Simulation summary

formula, system, method, remark, Cl–Si bond length [angstrom], Cl–Cu bond length to the surface [angstrom], vertical offset Δz from the highest non-H atom of the pre-adsorption surface [angstrom]
pristine copper (100) substrate, "Cl atom (in Cl2HSi; bonded to Si, and to Cu of the surface) of reacted SiHCl3 (split into Cl2HSi (on Cu) and Cl (on Cu)), θ = 0.99 nm⁻²", r²SCAN+rVV10, other products may be lower, 2.17, 2.49, 2.5